DFT results

r2SCAN gives an O atom (bonded to 1 In, 1 Ga and 1 Zn at 1.83 to 2.11 Å) in a-InGaZnO (In:Ga:Zn = 1:1:4) (non-defective cell, melt-quench realization 3) (remark: such values missed their lab check; a learned potential made the glass) a ¹⁷O C_Q of 4.70 MHz and an EFG asymmetry parameter η of 0.34.
LAK on r²SCAN geometries predicts that an O atom (bonded to 3 In and 1 Ga; to 2 In and 1 Ga without the defect; 3.36 Å from the defect) at an O vacancy (charge 0; the missing O was bonded to 3 In; nearest metals In at 1.9 Å, In at 2.1 Å, In at 2.4 Å, Ga at 3.3 Å and Ga at 3.6 Å) in low-density non-crystalline InGaZnO4 (mass density 4.75 g/cm³) (remark: such values missed their lab check; a learned potential made the glass) has a ¹⁷O C_Q of 3.14 MHz.
r2SCAN gives an O atom (bonded to 2 Ga and 1 Zn at 1.83 to 2.04 Å) in a-InGaZnO (In:Ga:Zn = 1:3:2) (non-defective cell, melt-quench realization 3) (remark: such values missed their lab check; a learned potential made the glass; the sign means little, as η is near 1) a ¹⁷O C_Q of -4.63 MHz and an EFG asymmetry parameter η of 0.96.
r²SCAN with semicore states gives an O atom (bonded to 3 Ga at 1.85 to 1.99 Å) in non-crystalline Ga2O3 (non-defective cell, melt-quench realization 4) (remark: such values missed their lab check; a learned potential made the glass) a ¹⁷O C_Q of 5.54 MHz.